Simulation summary

We ran HSE on the (100) surface of CrO(SeO4) (P-1) (ending in half a plane of O over Se, O, half a plane of O and O, from the bulk band edges) and found that its electron affinity is 8.5 eV. We ran HSE on a MgAu2F8(001) slab (C2/m, No. 12) (AuF4 termination above Mg, from the bulk band edges) and found that its electron affinity is 5.6 eV. We ran HSE on a Sr8Bi4OF2(101) slab (I4/mmm, No. 139) (SrO termination above Sr, from the bulk band edges) and found that its electron affinity is 1.1 eV. We ran r²SCAN on the (11-1) surface of K4Ti3S14 (C2/c) (ending in K over S, from the bulk band edges) and found that its electron affinity is 3.1 eV. When the (1-10) surface of Ag2AsPSe4 (P1) (ending in Ag over Se, from the bulk band edges) is calculated with r2SCAN+rVV10, the electron affinity is 4.0 eV. When the (013) surface of BaSm2CoO5 (Immm) (ending in CoO over O, from the bulk band edges) is calculated with r2SCAN+U (remark: 4f levels left out), the electron affinity is 2.1 eV. We ran HSE on the (001) surface of Rb2ZnBr4 (Pnma) (ending in Rb over 2 Br, from the bulk band edges) and found that its electron affinity is 1.7 eV. When an Y5Co2O12(010) slab (P1, No. 1) (2 Y termination above 4 O, from the bulk band edges) is calculated with r2SCAN+U, the electron affinity is 3.4 eV.